Calculations on Si substituting for Ni at the (101) twin boundary in MnP-type NiSi (one antisite atom per 1.01 nm²) with RPBE (remark: not checked against measurements; the antisite atom relaxes over 1 Å off that site) yield a segregation energy from a substitutional site in bulk NiSi (negative if bound) (most stable site) of -1.59 eV.